Simulation summary

the reaction (CH3)2NNH2* → CH3N(CH2)NH2* + H* on Ir(111) precovered with 1.9 (EtCp) per nm², 1.61 nm² cell by rev-vdW-DF2 -> length of the breaking C-H bond in the transition state 1.50 angstrom, modulus of the imaginary harmonic frequency of the transition structure on a rigid slab 830 1/cm, Bader charge on the adsorbate in the transition state (net) 0.22 e, ZPVE correction to the forward barrier height -0.14 eV
reaction Co(tmeda)* → Co(CH3N(CH2)CH2CH2N(CH3)CH3)* + H* on Al/Co-terminated CoAl(110) precovered with 5.5 AlCl per nm², 0.91 nm² cell, tmeda: tetramethylethylenediamine by rev-vdW-DF2 -> length of the breaking C-H bond in the transition state 1.55 angstrom, modulus of the imaginary harmonic frequency of the transition structure on a rigid slab 948 1/cm, Bader charge on the adsorbate in the transition state (net) -0.91 e, ZPVE correction to the forward barrier height -0.13 eV
conversion of adsorbed Ru(acac)3 into adsorbed Ru(CH3C(O)CHC(CH2)O)(acac)2 plus adsorbed H on Ru(10-15) covered beforehand with 5.9 NH per nm², 1.69 nm² cell, acac: acetylacetonate by rev-vdW-DF2 (remark: the layer rearranges into a higher form than its reference, and a lower one may exist; the search may have missed a lower arrangement of the layer) -> length of the breaking C-H bond in the transition state 1.44 angstrom, modulus of the imaginary harmonic frequency of the transition structure on a rigid slab 829 1/cm, Bader charge on the adsorbate in the transition state (net) -1.61 e, ZPVE correction to the forward barrier height -0.16 eV
CH3CHCH2* → CH3CHCH* + H* on θ-CuAl2(101) (Al/Cu-terminated) by rev-vdW-DF2 -> length of the breaking C-H bond in the transition state 1.47 angstrom, modulus of the imaginary harmonic frequency of the transition structure on a rigid slab 966 1/cm, Bader charge on the adsorbate in the transition state (net) -1.00 e, ZPVE correction to the forward barrier height -0.13 eV
loss of one H atom from adsorbed CH2CHC to the surface, forming CHCHC* and H*, on Al-terminated Ni2Al3(10-11) by rev-vdW-DF2 -> length of the breaking C-H bond in the transition state 1.59 angstrom, modulus of the imaginary harmonic frequency of the transition structure on a rigid slab 1201 1/cm, Bader charge on the adsorbate in the transition state (net) -3.13 e, ZPVE correction to the forward barrier height -0.19 eV
reaction MoO2(acac)2* → MoO2(CH3C(O)CC(CH3)O)(acac)* + H* on Mo(110) precovered with 4.6 O per nm², 1.75 nm² cell, acac: acetylacetonate by rev-vdW-DF2 -> length of the breaking C-H bond in the transition state 1.59 angstrom, modulus of the imaginary harmonic frequency of the transition structure on a rigid slab 1110 1/cm, Bader charge on the adsorbate in the transition state (net) -2.71 e, ZPVE correction to the forward barrier height -0.17 eV
Ni(CH2CHCH2)2* dissociation to Ni(CH2CHCH2)(CH2CHCH)* and H* on the Ni/Si-terminated NiSi(111) surface at a preadsorbed N(CH3)2 coverage of 2.6 nm⁻², A = 1.16 nm² by rev-vdW-DF2 (remark: the layer rearranges into a higher form than its reference, and a lower one may exist) -> length of the breaking C-H bond in the transition state 1.45 angstrom, modulus of the imaginary harmonic frequency of the transition structure on a rigid slab 1204 1/cm, Bader charge on the adsorbate in the transition state (net) -2.00 e, ZPVE correction to the forward barrier height -0.18 eV
reaction cyclo[C(CH3)CH2CH2CHCH]* → MeCpH* + H* on Si-terminated ZrSi2(021) (axes c < a < b), MeCpH: 1-methylcyclopentadiene by rev-vdW-DF2 -> length of the breaking C-H bond in the transition state 1.70 angstrom, modulus of the imaginary harmonic frequency of the transition structure on a rigid slab 774 1/cm, Bader charge on the adsorbate in the transition state (net) -1.04 e, ZPVE correction to the forward barrier height -0.22 eV
H abstraction step Rh(N,N′-dimethylacetamidinate)(CO)2* → Rh(CH3NC(CH3)NCH2)(CO)2* + H* on rhodium(111) at an B precoverage of 23.5 nm⁻², 1.57 nm² cell, Me-amd: N,N'-dimethylacetamidinate by rev-vdW-DF2 (remark: the layer has a lower arrangement that the search missed; the surface itself rearranges; the search may have missed a lower arrangement of the layer) -> length of the breaking C-H bond in the transition state 1.39 angstrom, modulus of the imaginary harmonic frequency of the transition structure on a rigid slab 462 1/cm, Bader charge on the adsorbate in the transition state (net) -2.93 e, ZPVE correction to the forward barrier height -0.13 eV
the reaction CH3CCHC(CH2)O* → CH2CCHC(CH2)O* + H* on Al/Cu-terminated η2-CuAl(001) (axes b < c < a) by rev-vdW-DF2 -> length of the breaking C-H bond in the transition state 1.58 angstrom, modulus of the imaginary harmonic frequency of the transition structure on a rigid slab 1160 1/cm, Bader charge on the adsorbate in the transition state (net) -2.15 e, ZPVE correction to the forward barrier height -0.19 eV
splitting of adsorbed CH3CH2CH2CH into adsorbed CH3CH2CH2C and one hydrogen adatom on the silicon-terminated (10-11) plane of hexagonal MoSi2 by rev-vdW-DF2 -> length of the breaking C-H bond in the transition state 1.59 angstrom, modulus of the imaginary harmonic frequency of the transition structure on a rigid slab 994 1/cm, Bader charge on the adsorbate in the transition state (net) -1.45 e, ZPVE correction to the forward barrier height -0.16 eV
N(CH3)2(ads) → CH3NCH2(ads) + H(ads) on Al3Ti(110) (Al termination, C precoverage 11.4 nm⁻²), A = 1.4 nm² by rev-vdW-DF2 (remark: the barrier may be too high, as the path starts above the reactants' lowest state; the surface itself rearranges; may include a further rebuilding of the surface) -> length of the breaking C-H bond in the transition state 1.83 angstrom, modulus of the imaginary harmonic frequency of the transition structure on a rigid slab 241 1/cm, ZPVE correction to the forward barrier height -0.15 eV
reaction Pt(CH3)3(Cp)* → Pt(cyclo[CCHCHCHCH])(CH3)3* + H* on Pt(111) by rev-vdW-DF2 (remark: the barrier may be too low, as DFT didn't follow the whole path) -> length of the breaking C-H bond in the transition state 1.51 angstrom, modulus of the imaginary harmonic frequency of the transition structure on a rigid slab 786 1/cm, Bader charge on the adsorbate in the transition state (net) 0.29 e, ZPVE correction to the forward barrier height -0.14 eV
CH3C(CH2)CH3* → CH3C(CH2)CH2* + H* on Hf/N-terminated HfN(100) by rev-vdW-DF2 -> length of the breaking C-H bond in the transition state 1.54 angstrom, modulus of the imaginary harmonic frequency of the transition structure on a rigid slab 812 1/cm, Bader charge on the adsorbate in the transition state (net) -0.98 e, ZPVE correction to the forward barrier height -0.10 eV
loss of one H atom from adsorbed CH3C(CH2)N to the surface, forming CH2C(CH2)N* and H*, on Al-terminated NiAl(100) by rev-vdW-DF2 -> length of the breaking C-H bond in the transition state 1.81 angstrom, modulus of the imaginary harmonic frequency of the transition structure on a rigid slab 523 1/cm, Bader charge on the adsorbate in the transition state (net) -2.42 e, ZPVE correction to the forward barrier height -0.17 eV
dissociation of adsorbed cyclo[C(CH2CH2)CHCHCHCH] into cyclo[C(CHCH2)CHCHCHCH]* and H* on Al/Ru-terminated RuAl(110) by rev-vdW-DF2 -> length of the breaking C-H bond in the transition state 1.42 angstrom, modulus of the imaginary harmonic frequency of the transition structure on a rigid slab 647 1/cm, Bader charge on the adsorbate in the transition state (net) -1.05 e, ZPVE correction to the forward barrier height -0.13 eV